compound, case, functional, remark, result
fluorinated α-phase Al2O3(0001) with 15.3 F per square nanometre, "ligand transfer F* + SiCl2(CH3)2 → Cl* + SiFCl(CH3)2, which hands Cl to a top Al atom (originally bonded to 3 O and 3 F), periodic surface cell, 1.37 nm² in area", ωB97M-V//r²SCAN+rVV10, not checked against measurements, "adsorption energy before reaction (negative if bound) -0.35 eV; reaction energy (from the separated reactants to the separated products, in the surface's lowest form found) 0.61 eV"
amorphous Si3N4 with 4.3 NH2 and 4.3 NH per nm², "reaction NH2* + aniline → NHPh* + NH3 (surface group's replacement), simulation box cross-sectional area: 1.16 nm2", RPBE//r²SCAN+rVV10, not checked against measurements; one patch of a glass that a learned potential made, "adsorption energy before reaction (negative if bound) 0.10 eV; reaction energy (from the separated reactants to the separated products, at the best site found) 0.23 eV"
H-terminated 4H-SiC(0001) (one H per surface Si atom), "etch step (*C)2SiH2 + H(g) → (*C)SiH3 + *C• (H• breaking the Si-C back bond, from the Si side; once the site has reacted with 1 H2), simulation box with 0.98 nm² in-plane area", HSE06-D3(BJ)//r²SCAN+rVV10, not checked against measurements; on the hexagonally stacked one of this polytype's two terraces, adsorption energy before reaction (negative if bound) -0.03 eV
YF3(010), "ligand transfer F* + Hhfac → hfac* + HF, which hands hfac to a top Y atom (originally bonded to 8 F), periodic surface cell, 1.66 nm² in area", ωB97M-V//r²SCAN+rVV10, not checked against measurements, "adsorption energy before reaction (negative if bound) -1.28 eV; reaction energy (from the separated reactants to the adsorbed products, before desorption) -0.62 eV; reaction energy (from the separated reactants to the separated products, in the surface's lowest form found) -0.35 eV"
clean Si0.5Ge0.5(001)-(2×1) surface, "reaction PH3(g) → PH2* + H* (dissociative adsorption) at the two atoms of one dimer (bare Si and bare Si), slab model with a 2.46 nm² lateral cell", HSE06-D3(BJ)//r²SCAN+rVV10, not checked against measurements; one random arrangement of the alloy, adsorption energy before reaction (negative if bound) -1.48 eV; reaction energy (from the separated reactants to the product) -2.34 eV
α-quartz SiO2(0001) with a geminal silanol density of 9.7 nm⁻², "etch step (*O)2SiF(OH) + HCl(g) → (*O)2SiClF + H2O(g) (HCl replacing OH), simulation box with 1.44 nm² in-plane area", HSE06-D3(BJ)//r²SCAN+rVV10, not checked against measurements, "adsorption energy before reaction (negative if bound) -0.31 eV; reaction energy (from the separated reactants to the separated products) 0.58 eV; reaction energy (from the separated reactants to the adsorbed products, before desorption) 0.11 eV; desorption energy of the gaseous product 0.47 eV"
clean In2O3(111) surface of the bixbyite phase, "ligand transfer O* + SF4 → O-SF3* + F*, which hands F to a top In atom (originally bonded to 5 O), periodic surface cell, 1.78 nm² in area", RPBE//r²SCAN+rVV10, not checked against measurements, adsorption energy before reaction (negative if bound) 0.05 eV
InP(110) (clean surface), "reaction PH2C(CH3)3(g) → PHC(CH3)3* + H* (dissociative adsorption; PHC(CH3)3 goes to the In atom and H to the P atom) at two top atoms that surface each other across a trough (bare In and bare P), simulation box cross-sectional area: 1.47 nm2", HSE06-D3(BJ)//r²SCAN+rVV10, not checked against measurements, adsorption energy before reaction (negative if bound) -1.34 eV; reaction energy (from the separated reactants to the product) -0.78 eV